Ta₅N₆ (space group P6₃/mcm, hexagonal), Oᵢ migration by RPBE on rescaled r2SCAN geometries (remark: not checked against measurements; the real crystal is probably full of vacancies, unlike this ideal one; a lower path may have been missed) -> migration barrier for diffusion in three dimensions (without zero-point energy) 2.27 eV, migration barrier for diffusion in three dimensions (with zero-point energy from r2SCAN) 2.26 eV
VSi₂ (space group P6₂22, hexagonal), Brᵢ migration, in its equilibrium configuration Br kicks out a host Si atom and occupies its site by r2SCAN meta-GGA (remark: not checked against measurements; the lowest interstitial has a host atom off its site, which may take a high barrier to reach; in the undisturbed crystal it would dissolve less, bind to vacancies much more strongly and perhaps move faster; the small cell strains the saddle, raising its energy) -> migration barrier for diffusion in three dimensions (without zero-point energy) 1.86 eV, migration barrier for diffusion in three dimensions (with zero-point energy) 1.86 eV